Hf0.5Zr0.5O2 (Pca2₁) doped with Ce at 12.5% of the cation sublattice, clamped to the polar phase's (001) plane at 0% biaxial strain, in its own lowest orientation, one quasi-random Hf14Zr14Ce4O64 cell
functional: r²SCAN+rVV10
effective coordination number of Ce: 6.8
mean bond length of Ce: 2.270 Å
effective coordination number of Hf: 6.8
mean bond length of Hf: 2.137 Å
effective coordination number of Zr: 6.7
mean bond length of Zr: 2.149 Å